1. In2PdMg3 [Cmmm]: DFT (r2SCAN) reflectivity at 450 nm 77 %, reflectivity at 550 nm 82 %, reflectivity at 633 nm 81 %, reflectivity at 650 nm 81 %
2. PtTe2 [P63mc]: r²SCAN+rVV10 reflectivity at 450 nm 59 %, reflectivity at 550 nm 52 %, reflectivity at 633 nm 53 %, reflectivity at 650 nm 52 %
3. SnAgPd [P4/nmm]: DFT (r2SCAN) reflectivity at 450 nm 55 %, reflectivity at 550 nm 53 %, reflectivity at 633 nm 63 %, reflectivity at 650 nm 66 %
4. Au6AgCa2 [P-3m1]: DFT (r2SCAN) reflectivity at 450 nm 51 %, reflectivity at 550 nm 66 %, reflectivity at 633 nm 72 %, reflectivity at 650 nm 73 %
5. Ga2RhCa2 [C2/m]: DFT (r2SCAN) reflectivity at 450 nm 51 %, reflectivity at 550 nm 57 %, reflectivity at 633 nm 57 %, reflectivity at 650 nm 57 %
6. Zr5Ga [Cmmm]: DFT (r2SCAN) reflectivity at 450 nm 54 %, reflectivity at 550 nm 57 %, reflectivity at 633 nm 61 %, reflectivity at 650 nm 62 %
7. La4NS3 [I4/mmm]: DFT (r2SCAN) reflectivity at 450 nm 18 %, reflectivity at 550 nm 8 %, reflectivity at 633 nm 27 %, reflectivity at 650 nm 37 %
8. CaZn2Ga3 [Immm]: DFT (r2SCAN) reflectivity at 450 nm 68 %, reflectivity at 550 nm 73 %, reflectivity at 633 nm 73 %, reflectivity at 650 nm 73 %